DFT results

compound  space group  system  functional  remark  result
Hf2NbTe6  P-31c  -  HSE06+D3(BJ)  -  D(E) averaged from about 0.4 eV below to about 0.4 eV above EF 0.381 states/eV per atom
Zr3Sb4  I4/mmm  -  PET-OMAD-S (machine-learned potential)  -  C44 61.73 GPa; ν_VRH 0.217; polycrystalline P-wave velocity 4.500 km s⁻¹; polycrystalline transverse sound velocity 2.706 km s⁻¹; θD from elastic constants 315.1 K
Pb3MgS4  Pmn21  -  DFT-r2SCAN  -  ΔHf -0.9 eV per atom
SiF4  C2/c  +2% biaxial strain in the (001) plane, other dimensions held  vdW-DF-C09  -  calculated lowest direct bandgap 7.475 eV
UBi2O6  P-3m1  -  r²SCAN+D4  -  cell volume per atom 14 A^3/atom
CuAgIrBr6  R3  +1.2% biaxial strain in the (0001) plane  rVV10  doubtful: the smearing may have much effect on the result  magnetization M 0.1 μB/atom
CsMgBiCl6  P312  at 3 GPa  DFT-HSE06  -  photon energy at which the absorption coefficient reaches 10 μm⁻¹ 5.108 eV; spectral reflectance at 589 nm 8.787 %; real refractive index (589 nm) 1.843; k at 589 nm 0.000; real refractive index (193 nm) 2.415; k at 193 nm 0.809
Li2HCl  R-3m  -  PET-OMat-S (machine-learned potential)  -  cell volume per atom 13 A^3/atom